Computed values

Calculations on Ca<sub>3</sub>Co<sub>2</sub>Ge<sub>3</sub>O<sub>12</sub> [Ia-3d] with r2SCAN+U yield a computed E<sub>g</sub> of 1.8 eV. Calculations on In<sub>2</sub>SiTe [I-42d] with r2SCAN+rVV10 yield a B<sub>0</sub> of 48 GPa.